[r2SCAN] amorphous InGaZnO4 (cooled at 270 K/ps), O atom (bonded to 2 In and 2 Zn; 3.12 Å from the defect) at an O vacancy (charge 0; the missing O was bonded to 1 In and 2 Zn; nearest metals Zn at 1.4 Å, In at 1.7 Å, Zn at 1.8 Å, In at 3.2 Å and Zn at 3.5 Å) (remark: such values missed their lab check; a learned potential made the glass; the structure isn't a minimum in HSE06): ¹⁷O quadrupolar coupling constant C_Q = 3.23 MHz, quadrupole asymmetry parameter η = 0.57